compound & space group & functional & result \\
\hline
monoclinic BWO (Bi$_{2}$WO$_{6}$) & No. 12 & DFT (PBEsol) & mean separation ⟨d⟩ between bismuth and its 6 closest neighbors 2.420 Å \\
monoclinic Sc$_{8}$P$_{2}$As$_{2}$Bi$_{3}$Sb & No. 12 & DFT (r2SCAN) & mean separation ⟨d⟩ between bismuth and its 6 closest neighbors 2.949 Å; mean separation ⟨d⟩ between antimony and its 6 closest neighbors 2.831 Å \\
monoclinic Bi$_{2}$Si$_{2}$O$_{7}$ & No. 12 & hybrid DFT (HSE06) & mean separation ⟨d⟩ between bismuth and its 6 closest neighbors 2.361 Å \\
monoclinic Sr$_{4}$BiSbBr$_{2}$ & No. 11 & hybrid DFT (HSE06) & mean separation ⟨d⟩ between bismuth and its 6 closest neighbors 3.281 Å \\
monoclinic Sc$_{6}$Bi$_{2}$SbSe$_{3}$ & No. 12 & DFT (r2SCAN) & mean separation ⟨d⟩ between bismuth and its 6 closest neighbors 2.956 Å; mean separation ⟨d⟩ between antimony and its 6 closest neighbors 2.906 Å \\
YLuBiSbO8 & C2 & hybrid DFT (HSE06) & mean separation ⟨d⟩ between bismuth and its 6 closest neighbors 2.116 Å; mean separation ⟨d⟩ between antimony and its 6 closest neighbors 2.033 Å \\
monoclinic GeBiSbSe$_{4}$ & No. 6 & r2SCAN+rVV10 & mean separation ⟨d⟩ between bismuth and its 6 closest neighbors 2.943 Å; mean separation ⟨d⟩ between antimony and its 6 closest neighbors 2.902 Å \\
Ca4Ag2BiSbS8 & C2/m & hybrid DFT (HSE06) & mean separation ⟨d⟩ between bismuth and its 6 closest neighbors 2.814 Å; mean separation ⟨d⟩ between antimony and its 6 closest neighbors 2.774 Å \\